DFT-r2SCAN predicts that neutral V_N in Li13W15N28 [No. 12] has a change of the net moment by a vacancy of 0.00 μB. DFT-r2SCAN gives Pb2Sc14N10S3 [P-6m2] a shear modulus of 97 GPa and a Young's modulus of 235 GPa. DFT-r2SCAN gives Th2MnIr2 [No. 71] a largest atomic moment of 3.73 μB, a magnetisation of 0.00 T, a size of the spin polarisation at Fermi level of 0.00 % and a lead of parallel spins over the best other order of -117 meV per magnetic atom. DFT-r2SCAN predicts that V3Ga2N2 [P-6m2] has a formation energy of -0.81 eV per atom.